Hf9W4B (P63/mmc), (10-10) surface by DFT-r2SCAN → adsorption energy of intact CO (r²SCAN) -3.79 eV